[r2SCAN+rVV10] monoclinic Ge1 Pb2 S4 in P21: formation energy = -0.58 eV/atom
[DFT (r2SCAN)] orthorhombic Hf1 N5 Ti3 in Cmcm: formation energy = -1.81 eV/atom
[DFT (r2SCAN)] monoclinic Cu1 Gd2 O6 Ti1 in P21/m: formation energy = -3.05 eV/atom
[DFT (r2SCAN)] orthorhombic Al2 Mg1 Pd2 Pt1 in Pmc21: formation energy = -0.91 eV/atom
[DFT (PBEsol)] monoclinic Ir1 Mn1 P8 in C2/c: formation energy = -0.47 eV/atom
[DFT (r2SCAN)] AgCuRh2O4 in R-3m: formation energy = -0.76 eV/atom
[DFT (r2SCAN)] Mn3P in I4mm: formation energy = -0.20 eV/atom
[rev-vdW-DF2] hexagonal K1 S2 Sn1 in P63/mmc: formation energy = -0.79 eV/atom
[DFT (r2SCAN)] cubic Cu1 Re1 Sc2 in Fm-3m: formation energy = -0.11 eV/atom
[HSEsol] orthorhombic magnesium ditelluride in Pbca: formation energy = -0.70 eV/atom
[DFT (r2SCAN)] CaBi3O6 in R-3: formation energy = -1.56 eV/atom
[DFT (r2SCAN)] cubic Co1 Ir1 Sc2 in Fm-3m: formation energy = -0.77 eV/atom
[DFT (r2SCAN)] cubic Re1 Ti1 W2 in F-43m: formation energy = -0.24 eV/atom
[r2SCAN+rVV10] triclinic Al1 Br1 Cl5 Ga1 H4 S2 in P1: formation energy = -0.98 eV/atom
[DFT (r2SCAN)] monoclinic Ca1 La2 Na1 O12 Rh4 in Pm: formation energy = -1.95 eV/atom
[DFT (r2SCAN)] cubic Li1 S4 Y3 in Pm-3m: formation energy = -2.23 eV/atom
[hybrid DFT (HSE06)] hexagonal N2 W1 Zn1 in P63/mmc: formation energy = -0.23 eV/atom
[DFT (r2SCAN)] TiRuBeSn in F-43m: formation energy = -0.24 eV/atom
[DFT (r2SCAN)] monoclinic Ac2 O4 in C2/m: formation energy = -2.98 eV/atom
[r2SCAN+rVV10] orthorhombic Ge1 S2 Sn1 in Cmcm: formation energy = -0.27 eV/atom
[DFT (r2SCAN)] MnPtSb in F-43m: formation energy = -0.61 eV/atom
[DFT (r2SCAN)] Zr6N5 in P4/mmm: formation energy = -1.76 eV/atom
[PBE0] Pb2Te7O16 in C2: formation energy = -0.97 eV/atom
[DFT (r2SCAN)] orthorhombic yttrium tritelluride in Cmcm: formation energy = -1.06 eV/atom
[DFT (r2SCAN)] rhombohedral Cu3 Mg2 Ni1 in R-3m: formation energy = -0.14 eV/atom
[hybrid DFT (HSE06)] SrGeO3 in Pm-3m: formation energy = -2.27 eV/atom
[DFT (r2SCAN)] TiAl2B6 in P6/mmm: formation energy = -0.39 eV/atom
[r2SCAN+rVV10] rhombohedral Al1 B1 C1 Mg1 O6 in R3: formation energy = -2.60 eV/atom
[DFT (r2SCAN)] orthorhombic C2 Lu1 Ni1 in Amm2: formation energy = -0.41 eV/atom
[DFT (r2SCAN)] rhombohedral Co2 Fe3 Ni1 Si2 in R3m: formation energy = -0.35 eV/atom
[DFT (r2SCAN)] tetragonal Cd1 Hg1 In2 in P4/mmm: formation energy = 0.03 eV/atom
[DFT (r2SCAN)] cubic As6 C1 Tm8 in Fm-3m: formation energy = -1.48 eV/atom